Calculated properties

hybrid DFT (HSE06) run on Cu2PdGe (space group Fmmm) finished: theoretical band-gap energy = 0.00 eV
hybrid DFT (HSE06) run on Tl2ZnMnBr6 (space group I4) finished: theoretical band-gap energy = 3.34 eV
DFT (r2SCAN) run on BaSr4Pd (space group C2/m) finished: theoretical band-gap energy = 0.00 eV
DFT (r2SCAN) run on CaBiSbO6 (space group P-31c) finished: theoretical band-gap energy = 2.21 eV
hybrid DFT (HSE06) run on α-FeSO4 finished: theoretical band-gap energy = 3.94 eV
GW (G₀W₀@r²SCAN) run on InO (space group I4/mmm) finished: theoretical band-gap energy = 1.91 eV
hybrid DFT (HSE06) run on NaCr2Cl6 (space group C2/m) finished: theoretical band-gap energy = 0.42 eV
hybrid DFT (HSE06) run on NaLi2TiCl6 (space group P1) finished: theoretical band-gap energy = 2.74 eV